DFT results

Formula, Case, Method, Remark, Result
clean (10-10) surface of wurtzite ZnO, "surface Zn atom (bonded to 3 O, and to S of the adsorbate; level with the adsorbate-free surface's top heavy atom) beside intact adsorbed EtSH, coverage 0.75 per nm²", HSE06 ΔSCF on r2SCAN+rVV10 geometries, "its lab check passed, but had no case like this; at best metastable, as a reacted form is lower", ΔEB(Zn 2p3/2) relative to the substrate line 0.33 eV
fluorinated (001) surface of monoclinic HfO2 with a bridging F coverage of 7.6 nm⁻², "Zn atom (bonded to 2 C, and to O of the surface) of intact adsorbed ZnEt2, coverage 0.95 per nm²", PBEsol ΔSCF on r2SCAN+rVV10 geometries, "not checked against measurements; one of several forms of this termination; the surface is metastable, as it has a lower form", ΔEB(Zn 2p3/2) relative to Zn bonded to 2 C in gas-phase DEZ -1.15 eV
"Ru(0001), with a quarter layer of O in hcp hollows (2×2)", "Zn atom (in CH3Zn; bonded to C, and to 3 Ru of the surface) of reacted ZnMe2 (split into CH3Zn (on Ru) and CH3 (on Ru)), coverage 0.99 per nm²", RPBE ΔSCF on r2SCAN+rVV10 geometries, not checked against measurements; other products may be lower, "core-level Zn 2p3/2 binding-energy shift (relative to Zn bonded to 2 C in gaseous ZnMe2, after adding the adsorbate-free surface's work function) -2.45 eV"